mBEEF run on RuRh4 (I4/m), (001) surface, 3.8 Å film (remark: doubtful: it includes the strain energy of another functional's geometry) finished: surface formation energy = 2.61 J m-2
HSE06 hybrid DFT run on CaMnAsH (P4/nmm), neutral H vacancy defect, 32-atom simulation cell, with respect to the elemental phases (remark: doubtful: it includes the strain energy of another functional's geometry) finished: energy of formation = 0.56 eV
HSE06 hybrid DFT run on Zr4CuN2 (P21/m) finished: near-Fermi-level density of states (DOS, window half-width ≈ 0.4 eV) = 0.332 states/eV per atom
HISS run on Zr5Sn3P (P63/mcm), substitutional As on the P site, site fraction 1/4 finished: near-Fermi-level density of states (DOS, window half-width ≈ 0.4 eV) = 0.383 states/eV per atom